[r²SCAN + Kubo-Greenwood on PBEsol geometries] Al3Lu [Pm-3m], randomly placed Al atoms on Lu sites, 5.8 per 100 lattice sites, or 23% of the Lu sites, atoms at rest, averaged over directions (remark: not checked against measurements): electrical resistivity in the T → 0 limit = 40.6 μΩ-cm, residual resistivity per unit defect concentration = 7.0 μΩ cm per % of sites
[PBEsol + Kubo-Greenwood] AlRh [#221], randomly distributed H interstitials, 11.8 per 100 lattice sites, atoms at rest, averaged over directions (remark: not checked against measurements): electrical resistivity in the T → 0 limit = 45.8 μΩ-cm, residual resistivity per unit defect concentration = 3.9 μΩ cm per % of sites
[PBEsol + Kubo-Greenwood] CTa [#225], sulfur atoms randomly occupying carbon lattice sites, 12.0 per 100 lattice sites, or 24% of the C sites, atoms at rest, averaged over directions (remark: not checked against measurements): electrical resistivity in the T → 0 limit = 95.7 μΩ-cm, residual resistivity per unit defect concentration = 8.0 μΩ cm per % of sites
[LDA + Kubo-Greenwood on PBEsol geometries] amorphous Cu80Si20, melt-quenched, atoms at rest (remark: the same calculation in r2SCAN missed its lab check on glasses; over 15% unsure, as the sampled cells differ; a learned potential made the glass): residual (temperature-independent) part of the resistivity = 87.8 μΩ-cm
[LDA + Kubo-Greenwood on PBEsol geometries] Al2Cu [#140], randomly distributed C interstitials, 6.2 per 100 lattice sites, atoms at rest, averaged over directions (remark: not checked against measurements): electrical resistivity in the T → 0 limit = 55.4 μΩ-cm, residual resistivity per unit defect concentration = 8.9 μΩ cm per % of sites
[LDA + Kubo-Greenwood on PBEsol geometries] a-Ta45Al30C25, melt-quenched, atoms at rest (remark: the same calculation in r2SCAN missed its lab check on glasses; some light atoms bonded to each other; a learned potential made the glass): residual (temperature-independent) part of the resistivity = 199 μΩ-cm
[PBEsol + Kubo-Greenwood] NiSi2 [#225], randomly distributed C interstitials, 2.9 per 100 lattice sites, atoms at rest, averaged over directions (remark: not checked against measurements; over 15% unsure, as the sampled cells differ; many defects may have changed form on relaxing): electrical resistivity in the T → 0 limit = 64.9 μΩ-cm, residual resistivity per unit defect concentration = 22 μΩ cm per % of sites
[LDA + Kubo-Greenwood on PBEsol geometries] Al3Ni [Pnma], randomly placed Ni atoms on Al sites, 6.2 per 100 lattice sites, or 8% of the Al sites, atoms at rest, averaged over directions (remark: not checked against measurements; the lattice partly rebuilt itself on relaxing; a cell changed shape, which a film might not allow): electrical resistivity in the T → 0 limit = 58.1 μΩ-cm, residual resistivity per unit defect concentration = 9.3 μΩ cm per % of sites
[LDA + Kubo-Greenwood on PBEsol geometries] NTa [#187], hydrogen atoms randomly occupying nitrogen lattice sites, 2.9 per 100 lattice sites, or 6% of the N sites, atoms at rest, averaged over directions (remark: not checked against measurements; unreliable and perhaps mostly an artifact, as the method gives even the perfect crystal a sizable resistivity; the host has few or slow carriers, so it may be off severalfold): electrical resistivity in the T → 0 limit = 492 μΩ-cm, residual resistivity per unit defect concentration = 170 μΩ cm per % of sites
[LDA + Kubo-Greenwood on PBEsol geometries] Si2W [#139], carbon atoms randomly occupying silicon lattice sites, 5.8 per 100 lattice sites, or 9% of the Si sites, atoms at rest, averaged over directions (remark: not checked against measurements; over 15% unsure, as the sampled cells differ; the extrapolation to zero broadening is over 20% unsure; the host has few or slow carriers, so it may be off severalfold; many defects may have changed form on relaxing; some light atoms bonded to each other): electrical resistivity in the T → 0 limit = 77.0 μΩ-cm, residual resistivity per unit defect concentration = 13 μΩ cm per % of sites
[LDA + Kubo-Greenwood on PBEsol geometries] NbSi2 [P6222], antisite disorder, long-range order parameter 0.90, where 1 is ordered and 0 random, atoms at rest, averaged over directions (remark: not checked against measurements): electrical resistivity in the T → 0 limit = 152 μΩ-cm
[r²SCAN + Kubo-Greenwood on PBEsol geometries] a-Ta30Si45N25, melt-quenched, atoms at rest (remark: this method missed its lab check on glasses; such Si-rich glasses come out far too low; a learned potential made the glass): residual (temperature-independent) part of the resistivity = 286 μΩ-cm
[LDA + Kubo-Greenwood on PBEsol geometries] Al3Li [#221], atomic site-swapping disorder, long-range order parameter 0.00, where 1 is ordered and 0 random, atoms at rest, averaged over directions (remark: not checked against measurements): electrical resistivity in the T → 0 limit = 26.2 μΩ-cm
[PBEsol + Kubo-Greenwood] Ir [#225], phosphorus atoms randomly occupying iridium lattice sites, 12.0 per 100 lattice sites, atoms at rest, averaged over directions (remark: not checked against measurements; spin-orbit coupling, which is left out, would probably raise it; many defects may have changed form on relaxing; not fully relaxed): electrical resistivity in the T → 0 limit = 65.0 μΩ-cm, residual resistivity per unit defect concentration = 5.4 μΩ cm per % of sites
[PBEsol + Kubo-Greenwood] HfSi [#62], atomic site-swapping disorder, long-range order parameter 0.75, where 1 is ordered and 0 random, atoms at rest, averaged over directions (remark: not checked against measurements; spin-orbit coupling, which is left out, would probably raise it; the lattice partly rebuilt itself on relaxing; a cell changed shape, which a film might not allow): electrical resistivity in the T → 0 limit = 177 μΩ-cm
[LDA + Kubo-Greenwood on PBEsol geometries] Al3Ru2 [#139], vacancies created by randomly removing Ru atoms, 3.0 per 100 lattice sites, or 8% of the Ru sites, atoms at rest, averaged over directions (remark: not checked against measurements): electrical resistivity in the T → 0 limit = 64.9 μΩ-cm, residual resistivity per unit defect concentration = 22 μΩ cm per % of sites